Simulation summary

[r2SCAN meta-GGA] tetragonal Y2ScZrO (space group P4/mmm, No. 123): ρλ along the worst axis = 21.3 ×10⁻¹⁶ Ω m²
[r²SCAN+U] NiMn2O6 (space group P-31m): cell volume per atom = 9.5 Å³/atom
[r2SCAN meta-GGA] monoclinic RhPtCu2 (space group C2/m, No. 12): modulus of rigidity (G) = 85.2 GPa, Young's modulus = 226 GPa, transverse contraction ratio = 0.33, ρ = 13.4 g cm⁻³, bulk modulus −V(∂P/∂V) = 215 GPa, universal anisotropy index A^U = 0.78
[r2SCAN meta-GGA] trigonal Li3NdSb2 (space group P-3m1, No. 164): L* = 69, a* = 4, color parameter b* = -1, C* = 4
[r2SCAN meta-GGA] CsUO2(NO3)3 (space group R-3c): modulus of rigidity (G) = 3.1 GPa, Young's modulus = 8.5 GPa, transverse contraction ratio = 0.37, ρ = 3.70 g cm⁻³, bulk modulus −V(∂P/∂V) = 10.9 GPa, universal anisotropy index A^U = 3.9
[r²SCAN+rVV10] monoclinic ErTmAg2S4 (space group P2/m, No. 10): closest Tm–S contact distance = 2.70 Å, closest Er–S contact distance = 2.71 Å, closest Ag–S contact distance = 2.78 Å
[r2SCAN meta-GGA] Ti4CuO2 (space group Cmcm): average volume of titanium atoms by Bader partitioning = 10.9 Å³, average volume of copper atoms by Bader partitioning = 20.0 Å³, average volume of oxygen atoms by Bader partitioning = 10.2 Å³
[r2SCAN meta-GGA] Ca3YMg4 (space group P4/mmm): d ln μ/d ln V of the magnetic moment μ = 0.19, bulk modulus −V(∂P/∂V) = 30.0 GPa